DFT results

| Crystal | Case | Functional | Remark | Energy of the final state relative to the neutral site alone and HCl in the gas [eV] |
|---|---|---|---|---|
| regular In–O bond near the a-SiO<sub>2</sub>/a-InGaZnO<sub>4</sub> interface (model 2) | 0.4 Å into the amorphous SiO2 from interface 1, total charge 0, reaction: among the atoms of In-O + HCl, a step that breaks In-O, In-O and In-O and forms In-O, In-O, In-Cl and Zn-O | DFT-HSE06 | one path at one site in one model; an end point may not be fully relaxed; may include a change elsewhere in the stack; the path dips below its end; not checked against measurements | 1.10 |